Calculated properties

formula & space group & case & functional & remark & result \\
\hline
Pt2TiLi & P4/mmm, tetragonal & - & WC & - & D(E) averaged from about 0.2 eV below to about 0.2 eV above EF 0.555 states/eV per atom; mean magnitude of the group velocity on the Fermi surface 4.185 10⁵ m/s \\
GaInNi6N & P4_2/mmc, tetragonal & - & GGA-PBEsol & - & D(E) averaged from about 0.4 eV below to about 0.4 eV above EF 0.627 states/eV per atom; ΔE vs. F-43m order -12.01 meV/atom \\
AgCo8 & I4/mmm, tetragonal & - & GGA-PBEsol & without LO-TO splitting & maximum zone-center phonon frequency (no LO-TO splitting) 340 cm⁻¹ \\
CdAg2GeSSe3 & Amm2, orthorhombic & - & GGA-PBEsol & - & volume per atom 25 A^3/atom \\
α-BeO & - & -3.6% uniaxial deformation along [1-100] & GGA-PBEsol & - & CBM effective mass 0.60 m_0 \\
Al2InB2As5 & P1, triclinic & P1 site ordering, fraction of unlike pairs = 63% & GGA-PBEsol & - & enthalpy of formation -0.1 eV per atom \\
AlGa6AsSb6 & R3m, rhombohedral & +1% (0001) biaxial strain & PET-OMAD-S (machine-learned potential) & - & strain energy Es 1.905 meV/atom; mean biaxial stress (tension positive) 1.065 GPa \\
W2ZrS2Se4 & P3m1 & - & DFT-LDA & - & D(E) averaged from about 0.2 eV below to about 0.2 eV above EF 0.176 states/eV per atom \\